DFT results

Formula, Case, Theory, Remark, Result
Si3N4(0001) (β phase) covered by NH2 at 6.0 per nm² and NH at 6.0 per nm², "etch step (*N)2(*NH)SiF + HF(g) + NH3(g) → (*N)(*NH)SiF2 + *NH + NH3(g) (HF breaking the Si-N back bond (to *N), with NH3 as the proton's relay), 1.50 nm² surface cell", rev-vdW-DF2//r2SCAN+rVV10, r2SCAN+rVV10 missed its lab check on barriers; a higher saddle may lie on the way; the saddle covers only a later part of the step; the saddle covers only part of the step, reverse barrier (from the adsorbed products) 0.09 eV
O vacancy near the SiO2/Si(001) interface (model 3), "5.7 Å into the amorphous SiO2 from interface 1, total charge 0, reaction: Si-Si + NH3 → Si-NH2 + H-Si", RPBE, "one path at one site in one model; an end point may not be fully relaxed; may include a change elsewhere in the stack; more than one step, with one saddle converged; not checked against measurements", reverse barrier 2.05 eV
"Si(111) with a full layer of Br, one on each top Si atom", "etch step F(g) → F (on the site's own Si), with none of the surface's bonds parted (the first reaction of F• near the Si-Si back bond of (*Si)3SiBr), 1.15 nm² surface cell", HSE06-D3(BJ)//r2SCAN+rVV10, this method missed its lab check on barriers; a barrierless path may exist; another bond may react more easily; its electronic state is in doubt; semilocal DFT tends to lower or remove radicals' barriers; the etchant has already bound at the start; the saddle covers only part of the step; the saddle may be that of another motion, reverse barrier 0.45 eV
"bare α-quartz SiO2(0001), closed by siloxane bridges", "reaction Hf(NEtMe)4 → Hf(NEtMe)3* + NEtMe* (dissociative adsorption), 1.44 nm² cell", ωB97M-V//r2SCAN+rVV10, r2SCAN+rVV10 missed its lab check on barriers; another bond may react more easily; may be largely strain, reverse barrier 0.02 eV